Computed values

Within DFT-HSE06, a complex of substitutional nitrogen and substitutional tin in diamond-cubic Ge [Fd-3m] (at the experimental lattice constant, q = -1, point group Cs) (remark: the structure may be metastable in r2SCAN) is found to have an average N–Ge bond length (2 bonds of the defect N, 64-site supercell, single k-point) of 1.902 angstrom.
decomposition of adsorbed SiH(CH$_3$)$_3$ to adsorbed SiH(CH$_3$)$_2$ and adsorbed CH$_3$ on the Cu(111) surface was studied in harmonic transition-state theory on RPBE//rev-vdW-DF2 (remark: a lower path, on which other bonds change too, may exist; only an estimate, as no saddle converged; the reactant is unbound in this method, so this means little), where its log10 of the forward rate constant in s⁻¹ at 200 °C equals -6.1, its log10 of the forward rate constant in s⁻¹ at 300 °C equals -3.1 and its log10 of the forward rate constant in s⁻¹ at 400 °C equals -0.9.